rev-vdW-DF2 predicts that HF_ad on the Si termination of tetragonal WSi2(112) already bearing F adatoms at an areal density of 12.1 nm⁻² (1.24 nm² cell) (remark: the surface itself rearranges; an adsorbed state may be short-lived; the layer has a lower arrangement that the search missed; the search may have missed a lower arrangement of the layer; may include a further rebuilding of the surface) has a length of the F–H bond in the adsorbed state of 0.94 Å.